[LAK on r2SCAN geometries] amorphous InGaZnO₄ with a low mass density of 5.53 g cm⁻³, Ga atom (with a share of the trapped electrons; neighbours O at 1.87, 1.87 and 1.93 Å; nearest metal In at 2.59 Å; 1.82 Å from the defect) at an O vacancy (charge 0; the missing O was bonded to 3 In and 1 Ga; nearest metals In at 1.5 Å, Ga at 1.8 Å, In at 2.6 Å, In at 2.7 Å and Ga at 3.2 Å) (remark: such values missed their lab check; a learned potential made the glass; includes a lasting rearrangement of the glass): ⁷¹Ga quadrupolar coupling constant C_Q = -23.4 MHz, asymmetry ηQ of the quadrupole coupling tensor = 0.57